Simulation summary

evGW@r2SCAN gives GaBP₂ (space group P4̄m2, tetragonal) ([100] axis strained uniaxially by +1.6%) a computed minimum vertical band gap of 1.579 eV.

r2SCAN0 predicts that SrCa₃Ge₂O₈ (space group Pm, monoclinic) (in the SrCa₃Sn₂O₈ lattice) has a computed minimum vertical band gap of 5.160 eV.

HISS gives MgCd₂Zn₂O₅ (space group R3m, rhombohedral) ((101̄0)-plane biaxial strain: +2%, cell clamped out of plane) a computed minimum vertical band gap of 2.562 eV, an elastic strain energy of 9.823 meV atom⁻¹ and a direction-averaged in-plane stress σip (positive for tension) of 5.679 GPa.

r2SCAN50 predicts that ZnTiF6 (space group Fm-3m) (+1.5% biaxial strain in the (001) plane) has a computed minimum vertical band gap of 10.92 eV.